Computed values

Fe₄B₃ (C2/c), applied [001]–[010] shear of +3% / MACE-MPA-0 (machine-learned potential) / ΔE vs. the undeformed cell: 3.047 meV per atom / shear stress: 3.823 GPa